Ba1 Cu2 Sn2 (space group C2/m) was studied in r²SCAN, where its near-Fermi-level density of states (DOS, window half-width ≈ 0.2 eV) equals 0.421 states/eV per atom.
SrAu2Ge2 (space group I4/mmm) was studied in GGA-PBEsol, where its near-Fermi-level density of states (DOS, window half-width ≈ 0.2 eV) equals 0.457 states/eV per atom, its intraband plasma frequency ω_p (isotropic average) equals 6.182 eV, its intraband plasma energy for polarisation parallel to the basal plane equals 6.923 eV, its direction-averaged resistivity scaling figure of merit (ρ_0λ) equals 11.33 10⁻¹⁶ Ω m², its bulk resistivity × MFP, basal plane equals 9.146 10⁻¹⁶ Ω m² and its ρ × λ parallel to the c axis equals 21.65 10⁻¹⁶ Ω m².
In1 Mg1 N2 Ti4 (space group P-6m2) was studied in r²SCAN, where its near-Fermi-level density of states (DOS, window half-width ≈ 0.2 eV) equals 0.556 states/eV per atom.
Hf2BSe (space group R3m) was studied in optB88-vdW, where its near-Fermi-level density of states (DOS, window half-width ≈ 0.2 eV) equals 0.423 states/eV per atom and its ⟨v_F⟩ equals 4.173 10⁵ m/s.